{"compound": "ZnGa2Po2Te2", "space_group": "C2", "method": "PET-MAD-S 1.6 (machine-learned potential)", "transverse speed of sound in a polycrystal [km/s]": 1.733, "elastic Debye temperature [K]": 181.0}
{"compound": "Sc3Zr2Co2", "space_group": "C2/m", "system": "(001) surface, slab thickness = 22.3 Å", "method": "HSE06", "computed band gap [eV]": 0.0}
{"compound": "Mg8Pt2Ni", "space_group": "C2/m", "system": "(110) surface, slab thickness = 4.3 Å", "method": "SOGGA", "density of states within about 0.2 eV of the Fermi level [states/eV per atom]": 0.537}
{"compound": "Pd2AuGa2", "space_group": "P4/mbm", "method": "PBEsol", "density of states within about 0.4 eV of the Fermi level [states/eV per atom]": 0.305}
{"compound": "Y3WO7", "space_group": "C2221", "system": "N substituting for O (site 2 of 5), 1 in 28", "method": "PBEsol", "density of states within about 0.4 eV of the Fermi level [states/eV per atom]": 0.263}
{"compound": "CoPt3", "space_group": "Pm-3m", "system": "Au incorporated on the Pt sublattice (Au_Pt), sublattice concentration 1/24", "method": "HSE12s", "remark": "doubtful", "net spin moment of the cell [μB]": 30.08}
{"compound": "Zr2Ti3Ge4", "space_group": "P21/c", "method": "r2SCAN+D3(BJ)-ATM", "remark": "doubtful: it includes the strain energy of another functional's geometry", "formation energy [eV/atom]": -0.9}
{"compound": "BaCoO3", "space_group": "Cmcm", "system": "(100) surface, 5.7 Å film", "method": "r2SCAN", "surface energy [J/m2]": 0.6}
{"compound": "Mn6BGe2", "space_group": "P31m", "method": "PBEsol+DMFT", "largest lasting moment of a d shell in the paramagnet [μB]": 2.874, "largest instantaneous moment of a d shell [μB]": 3.197}
{"compound": "TiNb7", "space_group": "I4/mmm", "system": "Zr incorporated on the Nb sublattice (Zr_Nb) (site 1 of 3), sublattice concentration 1/28", "method": "PBEsol", "density of states within about 0.4 eV of the Fermi level [states/eV per atom]": 1.498}
{"compound": "Y3NiAl3Ge2", "space_group": "P-62m", "system": "(10-10) surface, 11.9 Å film", "method": "r2SCAN", "surface energy [J/m2]": 1.1}
{"compound": "HfSn2PtSe8", "space_group": "Cm", "system": "sheet, 2 layers", "method": "r2SCAN+D3(BJ)", "cleavage energy [J/m2]": 0.3}
{"compound": "Ni3Ge2", "space_group": "Pmma", "method": "HSE06", "remark": "doubtful: it includes the strain energy of another functional's geometry", "formation energy [eV/atom]": -0.3}
{"compound": "Ca4Ir", "space_group": "Pm-3m", "system": "Fe incorporated on the Ir sublattice (Fe_Ir), sublattice concentration 1/8", "method": "r2SCAN+rVV10", "density of states within about 0.4 eV of the Fermi level [states/eV per atom]": 0.610, "spin polarisation near the Fermi level [%]": 1.18, "largest spin moment on one atom [μB]": 2.894}
{"compound": "Nb3AlC2N2", "space_group": "P3m1", "system": "neutral Nb vacancy defect (v_Nb) (next to 4 C), calculated in a cell of 32 atoms", "method": "vdW-DF-cx", "density of states within about 0.4 eV of the Fermi level [states/eV per atom]": 0.423}
{"compound": "chromium diarsenide", "space_group": "C2/m", "system": "(100) surface, slab thickness = 11.5 Å", "method": "PBEsol", "remark": "doubtful", "mean distance to the nearest neighbour [Å]": 2.450, "distance between the film's outermost nuclei [Å]": 9.950, "shortest distance between two atoms [Å]": 2.392}
{"compound": "Rh3Zn", "space_group": "I4/mmm", "system": "neutral O at an interstitial site (O_i), Zn-rich limit, 32-atom supercell", "method": "r2SCAN+D3(BJ)-ATM", "formation energy [eV]": 1.3}
{"compound": "RuNi4", "space_group": "I4/m", "system": "(110) surface, 7.9 Å film", "method": "HSE06", "density of states within about 0.2 eV of the Fermi level [states/eV per atom]": 0.646}
{"compound": "Ta3V2C5", "space_group": "R-3m", "system": "neutral Ta vacancy defect (Va_Ta) (site 1 of 2), calculated in a cell of 40 atoms", "method": "PBEsol", "density of states within about 0.4 eV of the Fermi level [states/eV per atom]": 0.355}
{"compound": "stannite copper zinc tin sulfide", "system": "Nb incorporated on the Sn sublattice (Nb_Sn), sublattice concentration 1/4", "method": "r2SCAN", "net spin moment of the cell [μB]": 0.999, "largest spin moment on one atom [μB]": 0.663}
{"compound": "CuAuAg3", "space_group": "C2/c", "method": "EAM (force field)", "shear modulus (Hill average) [GPa]": 37.11, "Young's modulus (Hill average) [GPa]": 101.3, "highest zone-centre vibration of the computed cell [cm⁻¹]": 188.8, "Poisson's ratio (Hill average)": 0.364, "longitudinal speed of sound in a polycrystal [km/s]": 3.791, "transverse speed of sound in a polycrystal [km/s]": 1.752}
{"compound": "GaAl2N3", "space_group": "P4/nmm", "system": "O incorporated on the N sublattice (O_N) (next to 5 Al and 1 Ga), sublattice concentration 1/24", "method": "r2SCAN+D3(BJ)", "substitution energy [eV]": -0.9}
{"compound": "Y3C", "space_group": "Immm", "system": "(010) surface, slab thickness = 7.4 Å", "method": "HSE06", "computed band gap [eV]": 0.0}
{"compound": "Cs2Ag2CrTe4", "space_group": "C2/m", "method": "PBEsol", "net magnetic moment [μB/atom]": 0.3}